At the r2SCAN-D4//PBE0-D3(BJ) level, the gas-phase reaction TiMe(NMe2)3 → TiMe(NMe2)2 + NMe2 (remark: not checked against measurements) shows a BDE_298 of 334.3 kJ mol⁻¹.